First-principles data

With RPA@PBEsol//r2SCAN+rVV10, we obtain for SiH₄ on θ-TaN(0001) capped by one full layer of NH standing in for the next N layer (adsorbed without dissociation, 1.12/nm²) (remark: not checked against measurements; an idealized termination) an adsorption energy, negative when adsorption is favourable of -0.16 eV.
Calculations on the Hf vacancy on the Hf/Si-terminated (110) surface of FeB-type HfSi (unreconstructed surface) with RPBE (remark: the same calculation in r2SCAN missed its lab check on pure metals' adatoms; a lower path may exist; another, rearranged cut of this plane is lower; this ideal face wouldn't be stable in equilibrium) yield a hopping barrier across [001] of 4.04 eV.